Computed values

crystal & system & method & distance from the Re centre to the nearest ligand O atom [Å] & longest center-to-ligand Re–O distance [Å] & angle between two Re–O bonds [°] \\
\hline
gaseous ReO(OH)⁺ & quartet, cation of: hydroxooxorhenium & ωB97X-D3(BJ) & 1.651 & 1.810 & 141 \\